First-principles data

Within LAK on r2SCAN geometries, an O atom (bonded to 2 Ga and 2 Zn at 1.87 to 2.27 Å) in InGaZnO4 in a low-density amorphous state at 5.24 g/cm³ (undefected host, quenched structure no. 6) (remark: such values missed their lab check; a learned potential made the glass) is found to have a C_Q(¹⁷O) of 4.31 MHz.